TlCu$_{2}$TaS$_{4}$ in Ama2 by r²SCAN+rVV10 => E$_{form}$ -0.74 eV atom⁻¹
ZrPO$_{3}$N in Ima2 by r²SCAN+D4 => E$_{form}$ -2.64 eV atom⁻¹
SrRuPdAs$_{2}$ in I$\bar{4}$m2 by PBEsol => E$_{form}$ -0.65 eV atom⁻¹
Th2RhSiP in P63/mmc by r²SCAN => E$_{form}$ -1.30 eV atom⁻¹
Li$_{6}$BaZn$_{2}$ in P4/mmm by PBEsol => E$_{form}$ -0.03 eV atom⁻¹
K$_{5}$CuSb$_{2}$ in P6$_{3}$/mmc by r²SCAN+rVV10 => E$_{form}$ -0.47 eV atom⁻¹
LaMgCd in P$\bar{6}$m2 by PBEsol => E$_{form}$ -0.26 eV atom⁻¹
CsZrBrCl$_{6}$ in P$\bar{1}$ by r²SCAN => E$_{form}$ -1.71 eV atom⁻¹
Cd$_{2}$OF$_{2}$ in I$\bar{4}$2d by r²SCAN+D4 => E$_{form}$ -1.93 eV atom⁻¹
Tl₂DyCuTe₃ in R3m by r²SCAN => E$_{form}$ -0.80 eV atom⁻¹
Ba$_{3}$Au in R$\bar{3}$m by PBE => E$_{form}$ -0.38 eV atom⁻¹
Tl4BaV2O8 in I41/a by r²SCAN+rVV10 => E$_{form}$ -2.09 eV atom⁻¹
LaAgH$_{3}$ in Pm$\bar{3}$m by BEEF-vdW => E$_{form}$ -0.07 eV atom⁻¹
BiGeO$_{2}$(AsO$_{4}$) in P1 by HSE06 => E$_{form}$ -1.35 eV atom⁻¹
Eu$_{4}$Pd$_{7}$Ge$_{6}$ in Im$\bar{3}$m by r²SCAN => E$_{form}$ -0.73 eV atom⁻¹
Li$_{2}$HgO$_{2}$ in I4/mmm by r²SCAN+rVV10 => E$_{form}$ -1.49 eV atom⁻¹
CsWO$_{3}$(OH) in P2$_{1}$/c by r²SCAN => E$_{form}$ -2.04 eV atom⁻¹
AgGaSnSe$_{4}$ in I$\bar{4}$ by r²SCAN+rVV10 => E$_{form}$ -0.47 eV atom⁻¹
Zr4TcOs3 in P4/mmm by r²SCAN => E$_{form}$ -0.59 eV atom⁻¹
SrAg$_{2}$I$_{4}$ in I422 by r²SCAN+rVV10 => E$_{form}$ -0.94 eV atom⁻¹
CsNaTl2Cl6 in R3 by r²SCAN+rVV10 => E$_{form}$ -1.56 eV atom⁻¹
AlCH in P4/nmm by rev-vdW-DF2 => E$_{form}$ -0.04 eV atom⁻¹
LiGa$_{2}$ in P6/mmm by PBE => E$_{form}$ -0.23 eV atom⁻¹
ZnBeBr$_{4}$ in I222 by r²SCAN+rVV10 => E$_{form}$ -1.05 eV atom⁻¹